MoF6 adsorbed on monoclinic HfO2(-111) hydroxylated to 2.3 OH/nm² at terminal sites and 2.3 OH/nm² at bridging sites (1.31 nm² cell, gas at 10 Pa) was studied in transition-state theory on rev-vdW-DF2//r²SCAN+rVV10 (remark: not checked against measurements; includes a rearrangement of the surface; the adsorbed molecule has a nearly broken bond; the reference surface relaxed to a lower form), where its log10 of the equilibrium fractional coverage by the intact molecule, ignoring reactions (250 °C) equals 0.0.
Tetrakis(dimethylamido)hafnium adsorbed on a full inhibitor layer of tris(dimethylamino)(methyl)silane (bound by SiMe(NMe2)3 → SiC5H15N2* + C2H6N*; 1.3 per nm²), less one molecule per cell, on clean W(110) (1.48 nm² cell, gas at 10 Pa) was studied in transition-state theory on rev-vdW-DF2//r²SCAN+rVV10 (remark: not checked against measurements; with estimated vibrations), where its log10 of the equilibrium fractional coverage by the intact molecule, ignoring reactions (250 °C) equals -2.9.
Bis(cyclopentadienyl)nickel adsorbed on amorphous SiO2 with 4.1 OH per 100 Å² of surface (1.45 nm² cell, gas at 10 Pa) was studied in transition-state theory on HSE06-D3(BJ)//r²SCAN+rVV10 (remark: not checked against measurements; one patch of a glass that a learned potential made; the slab has a lower form), where its log10 of the equilibrium fractional coverage by the intact molecule, ignoring reactions (250 °C) equals -4.2.